Simulation summary

SiGe (P21), -1% uniaxial strain along [100]
functional: HSE06 hybrid DFT
calculated bandgap: 1.41 eV
lab value: Si0.5Ge0.5 (alloy, amorphous): optical gap = 1.43 eV (film, hydrogenated a-Si,Ge:H, about 50 at.% Ge, magnetron sputtered, Tauc plot)

NiFeSe2 (P-4m2)
functional: HSE06 hybrid DFT
remark: not the ground state
calculated bandgap: 0.00 eV

trigonal Pb₄CdSnSe₆ (P-3m1)
functional: HSE06 hybrid DFT
calculated bandgap: 0.63 eV

tetragonal ScRhNi₂ (P4/mmm)
functional: HSE12
remark: doubtful: it relaxed to a cell whose proportions differ from the given one's by over 8%
calculated bandgap: 0.00 eV

hexagonal BeCd₂STe₂ (P6₃mc)
functional: r2SCAN0
calculated bandgap: 2.09 eV

tetragonal CsO₂
functional: rev-vdW-DF2
calculated bandgap: 0.00 eV

KGaSnS4 (I-4), +0.75% biaxial strain in the (001) plane
functional: HSE06 hybrid DFT
calculated bandgap: 3.49 eV
lab value: unstrained KGaSnS4 (cubic, Pa-3): band gap = 2.1 eV

MgLaNiSi2 (I-4m2)
functional: HSE06 hybrid DFT
calculated bandgap: 0.00 eV

triclinic HgIn₂SeTe₃ (P1)
functional: B1WC
calculated bandgap: 1.27 eV

tetragonal CuInGeS₄ (I-4)
functional: HSE12s
calculated bandgap: 2.60 eV

orthorhombic GeSiO₄ (Cmmm), (001) biaxial strain, ε_∥ = +2%, ε_⊥ = 0
functional: r2SCANh
calculated bandgap: 4.51 eV

orthorhombic CoGe₂ (Cmce), (001) biaxial strain, ε = +1.5%
functional: r2SCAN+SOC
calculated bandgap: 0.00 eV
lab value: unstrained CoGe2 (phase not stated): band gap = 0 eV (metallic, no gap)